Computed values

According to HLE16, BiCa4Te2I (I4/mmm) has a me* of 0.52 m_e.

According to PET-OMat-S (machine-learned potential), Cu4PdZr (F-43m) has a volume of 14 Å^3/atom.